r2SCAN meta-GGA run on heavily Ti-doped 4H-SiC (P6_3mc) with 6.25% substitution on the Si sublattice (3.0×10²¹ cm⁻³), periodic array of neutral dopants, site beside 4 C (quasi-cubic), at the undoped r2SCAN lattice, site symmetry 3m (remark: not checked against measurements; another form is close in energy, and other methods may prefer it) finished: lattice strain parallel to c on releasing the cell constraint = 0.461 %, strain ⊥ c expected on cell optimisation = 0.606 %, ratio of linear lattice strain to dopant concentration, ε/N = 1.84 Å3, theoretical lattice-strain contribution to the doping-induced band gap change = 0.008 eV